DFT results

HSE06 on r²SCAN geometries run on amorphous InGaZnO4, In atom (bonded to 5 O and 1 H; to 6 O without the defect; 2.28 Å from the defect) at an O vacancy holding one H (charge +1; as H on metal; the missing O was bonded to 1 In, 2 Ga and 1 Zn; nearest metals Ga at 1.8 Å, Zn at 2.1 Å, In at 2.3 Å, Ga at 2.3 Å and Ga at 3.4 Å) (remark: such values missed their lab check, which had only other elements; a learned potential made the glass; the sign means little, as η is near 1) finished: ¹¹⁵In nuclear quadrupole coupling constant (C_Q) = 264 MHz